Crystal  System  Theory  Remark  Result
splitting of chemisorbed Rh(CH2CHCH2) into a rhodium adatom and adsorbed CH2CHCH2 on Rh(100)  -  harmonic transition-state theory on r2SCAN+rVV10//rev-vdW-DF2  the same calculation in rev-vdW-DF2 missed its lab check on barriers; an earlier saddle may be higher  log10 of the rate constant of the forward reaction in s⁻¹ at 200 °C 11.0; log10 of the rate constant of the forward reaction in s⁻¹ at 300 °C 11.3; log10 of the rate constant of the forward reaction in s⁻¹ at 400 °C 11.5; log10 of the site-normalized backward rate constant in s⁻¹ at unit coverages, 300 °C 10.0
reaction Ir(CH2CHCHCH2)(Cp)* → Ir(CH2CHCHCH2)* + (Cp)* on Ir(100)  -  harmonic transition-state theory on RPBE//rev-vdW-DF2  no saddle was found on the path; the reactant is unbound in this method, so this means little  log10 of the rate constant of the forward reaction in s⁻¹ at 200 °C 10.4; log10 of the rate constant of the forward reaction in s⁻¹ at 300 °C 10.9; log10 of the rate constant of the forward reaction in s⁻¹ at 400 °C 11.2
reaction Mo(CH2CHCH2)Cp(CO)2* → MoCp(CO)2* + CH2CHCH2* on Mo(321) precovered with 6.6 CO per nm²  1.67 nm² cell  harmonic transition-state theory on RPBE//rev-vdW-DF2  an adsorbate's ring lies on the surface, and has nearly left its metal; the barrier may be far too high, as the path may not begin at the reactant's lowest pose; the saddle is mainly another motion than the bond's breaking; may be too fast, as any rise to the separated fragments isn't counted  log10 of the rate constant of the forward reaction in s⁻¹ at 200 °C 6.7; log10 of the rate constant of the forward reaction in s⁻¹ at 300 °C 7.9; log10 of the rate constant of the forward reaction in s⁻¹ at 400 °C 8.7
Ni(iPr-amd)2* → Ni(CH3CH(CH2)NC(CH3)NCH(CH3)CH3)(iPr-amd)* + H* on Al/Ni-terminated NiAl(110) with 4.9 C2H5 per nm² preadsorbed  1.64 nm² cell, iPr-amd: N,N'-diisopropylacetamidinate  harmonic transition-state theory on r2SCAN+rVV10//rev-vdW-DF2  the same calculation in rev-vdW-DF2 missed its lab check on clean surfaces' barriers; the barrier may be too high, as the path starts above the reactants' lowest state; may be too fast, as any rise to the separated fragments isn't counted  log10 of the rate constant of the forward reaction in s⁻¹ at 200 °C -9.3; log10 of the rate constant of the forward reaction in s⁻¹ at 300 °C -5.7; log10 of the rate constant of the forward reaction in s⁻¹ at 400 °C -3.1; common logarithm of the reaction probability per surface collision from the gas phase at 300 °C, layer blocking not included -16.6